Calculated properties

hybrid DFT (HSE06) run on monoclinic HfO2 (P21/c), substitutional S impurity at the O site neighboring the O vacancy (SO–VO), charge +1, spin 1/2, on the O site with 3 Hf at a mean 2.08 Å and the O site with 3 Hf at a mean 2.08 Å, about C1 symmetry, nucleus: Hf with 7 O at 2.04 to 2.24 Å, 3.47 Å from the atom with the most spin (remark: hardly checked against measurements for such a metal; the orbital term is left out, and may be large; the isotropic part lacks core polarization) finished: principal component of A(¹⁷⁷Hf) with the smallest absolute value = 12.2 MHz, hafnium-177 hyperfine interaction tensor eigenvalue with the middle absolute value = 12.6 MHz, hafnium-177 hyperfine interaction tensor eigenvalue farthest from zero = 13.7 MHz
HSE06-D3(BJ) on r2SCAN+rVV10 geometries run on one HF molecule on free-standing monolayer h-BN with a 16-atom hole (four rings, fused as in pyrene) whose 10 rim atoms each carry one H, the relaxed defect's two sides differ, and one is called the upper, in its physisorption well on the upper side on the way in finished: computed band gap at Γ for a periodic sheet of 122 atoms = 5.65 eV
DFT (r2SCAN) run on hexagonal NbSi2 (P6222), substitutional Mn impurity at the Si site (MnSi) finished: Bader charge on Mn = 0.35 e, local magnetic moment on Mn = 3.52 μ_B, Ω_rel = 3.7 Å^3, d_min(Mn-Si) = 2.56 Å, d_min(Mn-Nb) = 2.68 Å
PBEsol on HSE06 geometries run on 4H-SiC, substitutional Mg impurity at the Si site neighboring the C self-interstitial (Mg_Si–C_i), 4H polytype, charge +1, spin 1/2, on the quasi-cubic site of Si, about Cs symmetry, nucleus: C with 4 Si at 1.87 to 1.90 Å, 4.27 Å from the atom with the most spin, mean of 2 alike finished: ¹³C isotropic hyperfine parameter a_iso = 11.5 MHz, axial component b of the carbon-13 hyperfine tensor (A∥ = a + 2b) = 1.85 MHz, spin density integrated over the atom's Voronoi cell = 0.018 electrons